Calculated properties

| Compound | Space group | System | Theory | Remark | ΔE_sub [eV] |
|---|---|---|---|---|---|
| triclinic PbCdS2 | No. 1 | Al on the Cd site (site 3 of 3), 1 out of 6 | r2SCAN | doubtful: it includes the strain energy of another functional's geometry | 0.19 |
| monoclinic TlSbP2S6 | No. 4 | In on the Tl site, 1 out of 4 | PBEsol | doubtful: the cell isn't fully relaxed | 0.36 |
| L21 MnCo2Al | - | Fe on the Co site, 1 out of 16 | BEEF-vdW | doubtful | 0.44 |
| trigonal Ca2Pt6Si3 | No. 157 | As on the Si site, 1 out of 9 | PBEsol | - | 0.75 |
| Pt3Al | I4/mcm | Ge substituting for Pt (site 1 of 2), 1 in 24 | r2SCAN | - | 0.16 |
| tetragonal Pd2CuSn | No. 123 | Pb on the Sn site, 1 out of 8 | SevenNet-l3i5 (machine-learned potential) | - | 0.80 |
| TaCo7 | Fm-3m | Hf substituting for Ta, 1 in 4 | r2SCAN+rVV10 | - | -0.22 |
| Rh2Al5 | P63/mmc | Pt substituting for Rh (9-fold site), 1 in 8 | AM05 | doubtful: it includes the strain energy of another functional's geometry | 0.07 |
| La4Bi2AsN2 | C2/m | In substituting for Bi, 1 in 6 | PET-OMat-S (machine-learned potential) | - | 0.48 |
| cubic cuprous oxide | No. 224 | Re on the Cu site, 1 out of 16 | MS1 | doubtful: it includes the strain energy of another functional's geometry | 4.03 |
| hexagonal titanium monosulfide | No. 187 | C on the S site, 1 out of 27 | r2SCAN+SOC | - | 3.17 |
| TiSiO4 | F-43m | V substituting for Si, 1 in 4 | PBEsol | - | 1.94 |
| wurtzite boron phosphide | - | Cr on the B site, 1 out of 36 | PET-OMat-S (machine-learned potential) | - | 3.42 |
| rhombohedral lanthanum titanium trioxide | No. 167 | Cl on the O site, 1 out of 18 | r2SCAN+D3(BJ) | - | 4.58 |
| cubic Zr3Zn3N | No. 227 | Hf on the Zr site, 1 out of 12 | HSE06 | - | 0.16 |
| orthorhombic Mg2PdO4 | No. 74 | Be on the Mg site (6-fold site), 1 out of 16 | PBEsol | - | 1.15 |
| Ga7As4Sb3 | P1 | Se substituting for Sb (site 1 of 3), 1 in 6 | PBEsol | doubtful | -0.29 |
| hexagonal TiSiC2 | No. 186 | Ga on the Si site, 1 out of 8 | PET-MAD-S 1.6 (machine-learned potential) | - | 1.67 |
| tetragonal Ta2Co | No. 140 | Pd on the Co site, 1 out of 8 | HSE06 | - | -0.38 |
| monoclinic InGa3As2Sb2 | No. 5 | Al on the In site, 1 out of 4 | r2SCAN | - | -0.26 |
| rhombohedral In3GaP4 | No. 160 | Se on the P site (site 4 of 8), 1 out of 24 | PET-OMat-S (machine-learned potential) | - | -0.38 |
| rhombohedral Ca2Rh3Ni | No. 166 | Pt on the Ni site, 1 out of 4 | AM05 | doubtful: it includes the strain energy of another functional's geometry | -1.13 |
| post-titanite CaGe2O5 | - | vanadium on the Ge site (6-fold site), 1 out of 8 | LDA | doubtful: it includes the strain energy of another functional's geometry | -1.72 |
| stannite Cu2HgSnSe4 | - | Zn on the Cu site, 1 out of 8 | HSE06 | doubtful: it includes the strain energy of another functional's geometry | -0.09 |